Computed values

hydroxylated (101) face of α-cristobalite SiO2 with 4.9 OH nm⁻² present as single silanols, band of the C-C stretch of CH3 bonded to C (mixed with the rock of CH3 bonded to C; skeletal bend at C bonded to three C and O; the higher in wavenumber of 2 such; 2 modes per cell) at the reacting site after the step O-HfCl3* + tBuOH → O-HfCl2(OtBu)* + HCl (earlier: HfCl4 binds at O-H and loses Cl as HCl), supercell cross-section 1.6 nm² by PBEsol (remark: not checked against measurements; the product may have lower forms; rough, from few k-points) => in-plane infrared intensity Ix + Iy per cell 34 km/mol